compound	system	theory	remark	bond length N-H [Å]	shortest bond length N-C [Å]	longest bond length N-C [Å]	height above the adsorbate-free surface's top heavy atom [Å]
hydroxylated (001) face of anatase-phase TiO2 bearing 4.7 terminal OH groups per square nanometer	N atom (bonded to H and 2 C) of intact adsorbed imidazole, coverage 0.78 per nm²	r²SCAN+rVV10	the real surface's full reconstruction is left out	1.01	1.34	1.38	2.3